Simulation summary

| compound | method | distance from oxygen to the closest atom in its first coordination shell [Å] | maximum first-shell bond length around oxygen [Å] |
|---|---|---|---|
| wolframite nickel tungsten oxide | r²SCAN | 1.812 | 2.117 |